{"formula": "Te4Se5", "sg": "P1", "case": "P1 ordering, 44% unlike pairs", "xc": "PET-OMAD-S (machine-learned potential)", "relative energy taking the P1 atomic ordering with 89% unlike-species pairs as zero [meV per atom]": 24.51}